| Formula | Symmetry | System | Theory | Remark | Result | measured |
|---|---|---|---|---|---|---|
| Zn$_2$HfSiO$_6$ | R3, no. 146 | at 4 GPa | DFT (PBEsol) | doubtful | direction-averaged hole mass m$_h$ (harmonic mean) 2.908 m0 | - |
| Na$_3$V$_6$N$_{11}$ | P4bm, no. 100 | +3.6% biaxial strain parallel to (100) | DFT (PBEsol) | - | direction-averaged hole mass m$_h$ (harmonic mean) 1.862 m0; strain-induced change in total energy 10.33 meV/atom; average in-plane stress (σ$_{xx}$ + σ$_{yy}$)/2 (tensile > 0) 3.411 GPa | - |
| monoclinic HfO$_2$ | - | at 9 GPa | GLLB-SC | doubtful | direction-averaged hole mass m$_h$ (harmonic mean) 1.453 m0 | - |
| Si$_2$GeO$_6$ | C2, no. 5 | - | rev-vdW-DF2 | doubtful | direction-averaged hole mass m$_h$ (harmonic mean) 3.340 m0 | - |
| ordered InSe$_{0.75}$S$_{0.25}$ | - | atomically thin sheet | GLLB-SC | - | direction-averaged hole mass m$_h$ (harmonic mean) 4.510 m0 | - |
| ilmenite-type MnNiO$_3$ | - | -2.4% equibiaxial strain in (11-20), other strain components zero | PBE+U | doubtful | direction-averaged hole mass m$_h$ (harmonic mean) 1.328 m0 | - |
| wurtzite AlN | P63mc | +2% uniaxial strain along [0001], other dimensions held | DFT (PBEsol) | - | direction-averaged hole mass m$_h$ (harmonic mean) 0.722 m0; strain-induced change in total energy 4.517 meV/atom; uniaxial stress (tension positive) 6.828 GPa | - |
| Rb5Cl3Br2 | Immm | +0.5% biaxial strain in the (001) plane | DFT (PBEsol) | doubtful | direction-averaged hole mass m$_h$ (harmonic mean) 1.912 m0 | - |
| BeZn4S5 | I-4m2 | - | vdW-DF-cx | - | direction-averaged hole mass m$_h$ (harmonic mean) 0.405 m0 | - |
| Na$_2$Au$_4$CdS$_4$ | Ibam, no. 72 | - | DFT (PBE) | - | direction-averaged hole mass m$_h$ (harmonic mean) 1.068 m0 | - |
| PbZnI$_4$ | P3m1, no. 156 | - | GLLB-SC | - | direction-averaged hole mass m$_h$ (harmonic mean) 0.788 m0 | - |
| 24R-SiC | - | [11-20] axis strained uniaxially by +1.5% | GFN1-xTB (tight binding) | - | direction-averaged hole mass m$_h$ (harmonic mean) 0.844 m0 | unstrained SiC (4H, P63mc): hole mass 1 m_e (density-of-states) |
| GePH$_6$F | - | atomically thin sheet | TPSS | - | direction-averaged hole mass m$_h$ (harmonic mean) 3.466 m0 | - |
| Pb$_4$GeSeTe$_4$ | R3m, no. 160 | - | PW91 | doubtful | direction-averaged hole mass m$_h$ (harmonic mean) 0.494 m0 | - |
| PbSrTi$_2$O$_6$ | Fm-3m, no. 225 | - | DFT (PBE) | doubtful | direction-averaged hole mass m$_h$ (harmonic mean) 1.581 m0 | - |
| Pb$_3$HgSe$_4$ | R3m, no. 160 | - | DFT-LDA | - | direction-averaged hole mass m$_h$ (harmonic mean) 0.424 m0 | - |
| rock-salt SrSe | - | - | PW91 | - | direction-averaged hole mass m$_h$ (harmonic mean) 0.437 m0 | - |
| Mg$_2$ZnSTe$_2$ | P3m1, no. 156 | - | DFT (PBE) | - | direction-averaged hole mass m$_h$ (harmonic mean) 0.366 m0; G$_{VRH}$ 13.27 GPa; Hill Young's modulus E$_H$ 35.78 GPa; C$_{11}$ 55.47 GPa; C$_{12}$ 29.60 GPa | - |
| PbGeO$_2$ | Cm, no. 8 | - | rev-vdW-DF2 | doubtful | direction-averaged hole mass m$_h$ (harmonic mean) 2.239 m0 | - |
| KZnCO$_3$F | P-6m2, no. 187 | lattice fixed to that of KCdCO$_3$F | r²SCAN+rVV10 | doubtful | direction-averaged hole mass m$_h$ (harmonic mean) 2.638 m0 | - |
| HfSiO$_4$ | Fmmm, no. 69 | [010] axis strained uniaxially by -0.8% | DFT (PBEsol) | doubtful | direction-averaged hole mass m$_h$ (harmonic mean) 1.786 m0 | - |
| InGaAlAs$_3$ | P3m1, no. 156 | - | r2SCAN meta-GGA | - | direction-averaged hole mass m$_h$ (harmonic mean) 0.140 m0 | - |
| Cd5S4Se | R3m | at 2 GPa | DFT (PBE) | - | direction-averaged hole mass m$_h$ (harmonic mean) 0.327 m0 | - |
| BaSrHf2O6 | P4/mmm, tetragonal | - | rev-vdW-DF2 | doubtful | direction-averaged hole mass m$_h$ (harmonic mean) 1.240 m0 | - |